Computed values

## orthorhombic SrRuFeGe2 [F222]
r²SCAN results
net spin moment: 0.48 μB/atom

## hexagonal BaNiCu [P-6m2], keeping the BaNiZn lattice
GGA-PBEsol results
net spin moment: 0.00 μB/atom

## monoclinic CoWMo6 [C2/m]
r²SCAN+rVV10 results
remark: not the ground state
net spin moment: 0.28 μB/atom

## Rb2V2Br3Cl3 [Pm]
HSE03 results
remark: not the ground state
net spin moment: 0.60 μB/atom

## rhombohedral manganese metastannate (MnSnO3) [R-3], keeping the MgSnO3 lattice
GGA-PBEsol results
net spin moment: 1.00 μB/atom

## cubic Ba2RuTaO6 [Fm-3m]
GGA-PBEsol results
net spin moment: 0.10 μB/atom

## monoclinic wolframite-type copper(II) tungstate [P2/c], (010)-plane biaxial strain: +1%
GGA-PBEsol results
remark: not the ground state
net spin moment: 0.16 μB/atom

## tetragonal molybdenum dioxide, +1.2% shear deformation between [110] and [001]
optB88-vdW results
net spin moment: 0.65 μB/atom